Simulation summary

Task: estimate the HSE06 result for Ti2GeO6 in C222 (remark: doubtful: it includes the strain energy of another functional's geometry).
Answer: mixing enthalpy with respect to P6222 TiO2 and P6222 GeO2 -19.27 meV atom⁻¹